DFT results

formula & case & functional & remark & result \\
\hline
Ni(CH$_2$CHCH$_2$)$_2$(a) → Ni(CH$_2$CHCH$_2$)(a) + CH$_2$CHCH$_2$(a) at the Al-terminated NiAl(100) surface & - & harmonic transition-state theory on r2SCAN+rVV10//rev-vdW-DF2 & the same calculation in rev-vdW-DF2 missed its lab check on barriers & log10 k$_f$(200 °C) in s⁻¹ 13.0; log10 k$_f$(300 °C) in s⁻¹ 13.1; log10 k$_f$(400 °C) in s⁻¹ 13.1; log10 of the reverse reaction rate per site in s⁻¹ at unit coverages and 300 °C 3.2; log10 γ at 300 °C, γ = reaction probability per gas-surface collision 0.0 \\
the reaction CH3CH2OH* → CH3CH2O* + H* on Ir(111) precovered with 3.1 acac per nm² & 1.61 nm² cell, acac: acetylacetonate & harmonic transition-state theory on rev-vdW-DF2 & this method missed its lab check on clean surfaces' barriers; the layer has a lower arrangement that the search missed; the layer rearranges into a lower form than its reference; the search may have missed a lower arrangement of the layer & log10 k$_f$(200 °C) in s⁻¹ 7.7; log10 k$_f$(300 °C) in s⁻¹ 8.6; log10 k$_f$(400 °C) in s⁻¹ 9.3 \\
the reaction SiH3SiH2SiH2* → SiH2SiH2* + SiH3* on Mo/Si-terminated tetragonal MoSi2(110) & - & harmonic transition-state theory on r2SCAN+rVV10//rev-vdW-DF2 & the same calculation in rev-vdW-DF2 missed its lab check on barriers; a bond is so stretched that an adsorbate may be little more than its pieces & log10 k$_f$(200 °C) in s⁻¹ 7.1; log10 k$_f$(300 °C) in s⁻¹ 8.1; log10 k$_f$(400 °C) in s⁻¹ 8.8 \\
the reaction Ta(NH2)Cp(CO)2* → TaCp(NH)(CO)2* + H* on N-terminated ε-TaN(10-11) & - & harmonic transition-state theory on RPBE//rev-vdW-DF2 & - & log10 k$_f$(200 °C) in s⁻¹ 7.8; log10 k$_f$(300 °C) in s⁻¹ 8.6; log10 k$_f$(400 °C) in s⁻¹ 9.2; log10 of the reverse reaction rate per site in s⁻¹ at unit coverages and 300 °C -0.2 \\